Within HISS, H_i in a-In-Ga-Zn-O (In:Ga:Zn = 5:1:6) (remark: a learned potential made the glass; not checked against measurements; leaves out levels buried in the valence band; some of its traps are shallow in r2SCAN, and may ionise in a larger cell) is found to have a standard deviation over sites of the filled Kohn-Sham defect level (charge -1, as a hydroxyl beside two trapped electrons) of 0.39 eV. Within r²SCAN, oxygen vacancy (V_O) in amorphous indium zinc oxide with In:Zn = 1:2 (remark: a learned potential made the glass; probably too shallow; leaves out levels buried in the valence band; some of its traps are shallow in r2SCAN, and may ionise in a larger cell) is found to have a σ(occupied KS defect level) over sites, q = 0 of 0.27 eV. Within HSE06, H at an interstitial site in amorphous In-Zn oxide (In:Zn = 5:1 at. ratio) (remark: a learned potential made the glass; not checked against measurements; leaves out levels buried in the valence band; some of its traps are shallow in r2SCAN, and may ionise in a larger cell) is found to have a standard deviation over sites of the filled Kohn-Sham defect level (charge -1, as a hydroxyl beside two trapped electrons) of 0.29 eV. Within HSE06, an O vacancy in amorphous InGaZnO4 of low density (4.75 g/cm³) (remark: a learned potential made the glass; probably too shallow; leaves out levels buried in the valence band) is found to have a σ(occupied KS defect level) over sites, q = 0 of 0.42 eV.